First-principles data

Formula  System  Theory  Remark  Distance between the closest pair of indium and hydrogen atoms [Å]  In-N internuclear distance [Å]
gaseous InH(NMe3)⁻  doublet, in loosely held pieces, anion of: hydrido(trimethylamine)indium  ωB97X-D3(BJ)  the ion is at best metastable  1.881  4.314